Calculated properties

β-gallia (space group C2/m), Ga vacancy (V_{Ga}), charge -2, spin 1/2, on the Ga site with 4 O at a mean 1.84 Å, about Cs symmetry, nucleus: Ga with 6 O at 1.92 to 2.05 Å, part of the defect, 3.64 Å from the atom with the most spin by HSE06 (remark: the state is in doubt; the isotropic part lacks core polarization) → gallium-69 contact hyperfine constant -1.34 MHz, ⁶⁹Ga anisotropic hyperfine parameter b (A∥ = a + 2b) 0.40 MHz
aqueous conversion of [Sn(HO2)(OH)4(H2O)]⁻ (octahedral, singlet, ligand bound by 1 O, protonated at O) to [Sn(H2O2)(OH)5]⁻ (octahedral, singlet, ligand bound by 1 OH, protonated at O and coordinated O), balanced by liquid water; ligand, in any protonation state: peroxide by LC-ωPBE-D3(BJ)/SMD//B3LYP-D4 with no outer waters (remark: not checked against measurements) → standard Gibbs energy change at 25 °C 6.6 kJ mol⁻¹
rhodium silicide (space group Pnma), P-on-Si substitution (P_{Si}) by r2SCAN (remark: not checked against measurements) → relative formation energy of P (most stable site = 0) under extreme Rh-rich conditions, at which a native defect forms at no energy cost 0.00 eV, relative formation energy of P (most stable site = 0) under extreme Si-rich conditions, at which a native defect forms at no energy cost 0.00 eV, relative formation energy of P (most stable site = 0) at chemical potentials midway between the two limits 0.00 eV
reaction CHCC* → CH* + C2* on Mo/Si-terminated tetragonal MoSi2(110) by harmonic transition-state theory on RPBE//rev-vdW-DF2 (remark: the saddle has no imaginary mode on a rigid slab; a much lower path may exist) → 200 °C forward rate constant, log10(k/s⁻¹) -1.6, 300 °C forward rate constant, log10(k/s⁻¹) 0.8, 400 °C forward rate constant, log10(k/s⁻¹) 2.5, common logarithm of the rate constant of the back reaction in s⁻¹ per site, at 300 °C and unit coverages -6.5